DFT results

formula & space group & case & theory & remark & result \\
\hline
BiY$_3$O$_4$Se$_2$ & Amm2, #38 & - & DFT-r2SCAN & - & harmonic mean of the directional hole effective masses 0.683 m0; mixing energy relative to Bi$_2$O$_2$Se and Y$_2$O$_2$Se in the I4/mmm structure 3.433 meV/atom \\
Na2PdH6 & Fm-3m & - & DFT-PBEsol & - & harmonic mean of the directional hole effective masses 0.940 m0; Hill-averaged shear modulus G$_H$ 15.93 GPa; Hill Young's modulus E$_H$ 39.02 GPa; C11 42.84 GPa; C12 14.02 GPa \\
ordered PbS$_{0.6}$Te$_{0.4}$ & R$\bar{3}$m, #166 & - & rSCAN & - & harmonic mean of the directional hole effective masses 0.172 m0 \\
CdPbO$_3$ (cadmium lead oxide) & R$\bar{3}$, #148 & - & LAK & - & harmonic mean of the directional hole effective masses 2.038 m0 \\
NaSr2Pb2B3N6 & Fmmm & - & DFT-HSE06 & - & harmonic mean of the directional hole effective masses 0.511 m0; Hill-averaged shear modulus G$_H$ 41.57 GPa; Hill Young's modulus E$_H$ 106.1 GPa; maximum zone-centre vibrational frequency of the computational cell 1693 cm⁻¹; Poisson's ratio (Voigt–Reuss–Hill average) 0.276; longitudinal wave speed c$_L$ in a polycrystal 4.892 km/s \\
Ra-Zn-Bi compound Ra$_2$ZnBi$_2$ & Ibam, #72 & - & DFT-r2SCAN & - & harmonic mean of the directional hole effective masses 0.368 m0 \\
ordered SrAg$_2$Te$_{0.5}$S$_{1.5}$ & Amm2, #38 & - & DFT-PBEsol & doubtful: it relaxed to a cell whose proportions differ from the given one's by over 8% & harmonic mean of the directional hole effective masses 0.680 m0; maximum zone-centre vibrational frequency of the computational cell 234.9 cm⁻¹; mixing energy relative to SrAg$_2$Te$_2$ and SrAg$_2$S$_2$ in the I4/mmm structure 23.48 meV/atom \\
InSbSSe$_2$ & P3m1, #156 & nanosheet, number of layers: 1 & DFT (LDA) & - & harmonic mean of the directional hole effective masses 0.379 m0 \\
Ni$_3$PtO$_8$ (nickel platinum oxide) & P$\bar{3}$m1, #164 & - & DFT-HSE06 & doubtful & harmonic mean of the directional hole effective masses 1.816 m0 \\
β-indium monoselenide & P6$_3$/mmc, #194 & nanosheet, number of layers: 2 & rev-vdW-DF2 & - & harmonic mean of the directional hole effective masses 2.097 m0 \\
SnRb$_2$BrCl$_5$ & I4mm, #107 & - & DFT-PBEsol & doubtful & harmonic mean of the directional hole effective masses 1.232 m0 \\
ZrTeS$_4$ & P2/m, #10 & nanosheet, number of layers: 1 & r2SCAN+D3(BJ) & doubtful & harmonic mean of the directional hole effective masses 0.313 m0 \\
RbSrSb (rubidium strontium antimonide) & P4/nmm, #129 & - & r2SCAN+D4 & doubtful & harmonic mean of the directional hole effective masses 1.018 m0 \\
Sn3Ge3Cl16 & P1 & - & rVV10 & - & harmonic mean of the directional hole effective masses 1.523 m0; Hill-averaged shear modulus G$_H$ 7.11 GPa; Hill Young's modulus E$_H$ 18.15 GPa; maximum zone-centre vibrational frequency of the computational cell 296.7 cm⁻¹; mixing energy relative to Sn$_3$Cl$_8$ and Ge$_3$Cl$_8$ in the P21/c structure 17.31 meV/atom; Poisson's ratio (Voigt–Reuss–Hill average) 0.276 \\
As$_2$OSe$_2$ & C2/m, #12 & - & r2SCAN+rVV10 & doubtful & harmonic mean of the directional hole effective masses 0.628 m0 \\
Rb2K2OBr2 & I4/mmm & - & DFT-HSE06 & doubtful & harmonic mean of the directional hole effective masses 1.677 m0 \\